formula & symmetry & method & mean interband ε2 from 800 to 2500 nm \\
\hline
CoRhPd$_2$As$_2$ & P$\bar{4}$m2 & r2SCAN & 31 \\
Pt15AlSn4 & P4/mmm & r2SCAN & 22 \\
CaNi5In7 & Imm2 & r2SCAN & 44 \\
YCoRuB$_2$ & I$\bar{4}$m2 & r2SCAN & 29 \\
V4WIr5 & P4/mmm & r2SCAN & 25 \\
Pt$_2$RhGe & P4/mmm & r2SCAN & 20 \\
Y$_4$SiSe$_2$S & P2/m & r2SCAN & 7.0 \\
hafnium diarsenide & P4/nmm & r2SCAN & 17 \\